PBE0-D3(BJ) predicts that the gas-phase reaction CCl4 → CCl3 + Cl has a C-Cl distance to the leaving ligand in the reactant of 1.763 Å, a total Wiberg-Mayer bond order to the leaving ligand of 0.99, a relaxed force constant of the bond that breaks of 270 N/m, a Bader charge on the leaving ligand in the reactant of -0.13 e and an electronic dissociation energy to unrelaxed fragments of 312 kJ/mol.